rhombohedral Rb₄Ce₃S₈ [R3̄m, rhombohedral]; r²SCAN+rVV10; V/N 32.8 Å^3/atom
Sc4Pt3Ga [R-3m]; r2SCAN; wavelength of the reflectance dip 440 nm; reflectivity at the dip wavelength 28 %
La2NiP2 [P63/mmc]; HSE06; calculated E_gap 0.00 eV
tetragonal MgTiRh [P4/nmm, tetragonal]; r2SCAN; E_f -0.60 eV per atom
monoclinic La₄RhIrSe₂ [P2/m, monoclinic]; r²SCAN+rVV10; electron occupation of the 5d subshell per lanthanum atom 1.9; mean energy of the filled lanthanum 5d states measured from the Fermi level -2.80 eV; electron occupation of the 4f subshell per lanthanum atom 0.2; mean energy of the filled lanthanum 4f states measured from the Fermi level -2.27 eV; electron occupation of the 4d subshell per rhodium atom 8.4; mean energy of the filled rhodium 4d states measured from the Fermi level -2.35 eV
tetragonal Zr₄AlSi [P4/mcc, tetragonal]; r2SCAN; imaginary part of the interband dielectric function at 3 eV 12; imaginary part of the interband dielectric function at 5 eV 8.7
Ca3Ni6PtB2 [R-3m]; r2SCAN; shear modulus of elasticity 61.8 GPa; Young's modulus E 159 GPa; Poisson's ratio 0.29; crystallographic density Dx 7.01 g/cm3; bulk modulus 123 GPa; Ranganathan–Ostoja-Starzewski anisotropy index 0.20
rhombohedral Zr₃Ta₂C₅ [R3̄m, rhombohedral]; r2SCAN; shear modulus of elasticity 204 GPa; Young's modulus E 490 GPa; Poisson's ratio 0.20; crystallographic density Dx 9.47 g/cm3; bulk modulus 273 GPa; Ranganathan–Ostoja-Starzewski anisotropy index 0.05